Calculated properties

compound  symmetry  functional  result
NaTcO3  Pnma  r2SCAN  calculated band gap 0.00 eV
Be3NbN3  P63/mmc  r2SCAN  formation energy -1.09 eV/atom